First-principles data

Ag1 Na1 Se4 Y2 [P2/m], neutral Ag vacancy, 32-atom cell, from the pure elements by LAK (remark: doubtful: it includes the strain energy of another functional's geometry) => formation enthalpy 1.05 eV
Al1 In2 P1 Sb2 [Pm] by BLYP (remark: doubtful: it includes the strain energy of another functional's geometry) => formation energy -0.25 eV per atom
Mo6 Nb5 Ti1(001) [Immm], 13.5 Å film by HISS => computed energy band gap 0.00 eV
Hg3 S1 Se2(100) [Cmc21], 19.2 Å film by N12-SX => computed energy band gap 0.74 eV
N2 P1 U2 [P-3m1], Se substitutional on P, 1 in 6 by HSE (remark: doubtful: the cells may be in different spin or electronic states, so their differences needn't come from the stated change) => DOS within ~0.4 eV of E_F 0.121 states/eV per atom
B4 Fe7 Ni1 [Amm2], neutral Fe vacancy (site 2 of 5), 36-atom cell by r²SCAN => average outward breathing displacement of the defect's nearest neighbours -0.035 Å, greatest distance moved by any host atom 0.107 Å
Al1 Ba4 Zn1 [P4/mmm], neutral Ba self-interstitial, 24-atom cell, from the pure elements by r²SCAN+rVV10+SOC (remark: doubtful: a label or description may not fit the structure that was computed) => formation enthalpy 1.12 eV
Cu2 S4 Si1 Sr1(100) [I-42m], 6.1 Å film by DFT-LDA => electron affinity χ 3.36 eV
Si4CGe3 [P-4m2], neutral Ge vacancy (site 1 of 2), 64-atom cell, from the pure elements by DFT-LDA (remark: doubtful: it includes the strain energy of another functional's geometry) => formation enthalpy 2.17 eV
In1 S2 Te1(11-20) [R-3m], 13.2 Å film by r²SCAN+D3(BJ) => computed energy band gap 0.00 eV
Cd3 O2 S1(010) [Cc], 11.3 Å film by r²SCAN+rVV10 => ionization potential 6.16 eV
Li2 Si1 Zn1 [P-3m1], Ga substitutional on Zn, 1 in 18 by optB86b-vdW => DOS within ~0.4 eV of E_F 0.087 states/eV per atom